Computed values

MS0 predicts that intermetallic WNb (space group #227) (in the TaNb lattice) has a density of states N(E) averaged over approximately EF ± 0.2 eV of 0.740 states/eV per atom and an average vF of 6.583 10⁵ m/s.

vdW-DF3-opt1 predicts that Co2PtPdSi2 (cobalt platinum palladium silicide) (space group #99) has a density of states N(E) averaged over approximately EF ± 0.2 eV of 0.748 states/eV per atom.